Computed values

crystal, symmetry, method, remark, formation energy from the elements [eV atom⁻¹]
MgHf4InN2, P-6m2, HSE06, doubtful: it includes the strain energy of another functional's geometry, -1.0
NaCuF2, "R-3m, No. 166", mBEEF, -, -2.1